Task: estimate the HSE06 result for Bi2Sb4O8BrCl (I4/mmm) (remark: doubtful: it includes the strain energy of another functional's geometry).
Answer: formation energy -1.16 eV per atom

Task: estimate the r²SCAN result for YAu2Zn5 (Immm).
Answer: formation energy -0.39 eV per atom

Task: estimate the PET-MAD-S 1.6 (machine-learned potential) result for SrYF5 (C2/c).
Answer: formation energy -4.42 eV per atom

Q: What does vdW-DF-cx give for BaCuPS4 (I-4) (remark: doubtful: it includes the strain energy of another functional's geometry)?
A: The formation energy is -0.92 eV per atom.